Ir3Pd5 (Cmmm, #65) / TPSS (remark: doubtful: it includes the strain energy of another functional's geometry) / energy relative to the P4/mmm structure: -1.46 meV/atom
HfNbO6Pb2 (Fm-3m, #225) / HSE06 hybrid DFT (remark: doubtful: it includes the strain energy of another functional's geometry) / energy relative to the P4/mmm structure: 5.05 meV/atom
In3Sc5 (P63/mcm, #193) / r2SCAN meta-GGA (remark: doubtful: it includes the strain energy of another functional's geometry) / energy relative to the P4/mmm structure: -50.55 meV/atom
Ba2O6SnTi (P4/mmm, #123), relaxed from a Pmm2 structure / SCAN / energy relative to the P4/mmm structure: 0.00 meV/atom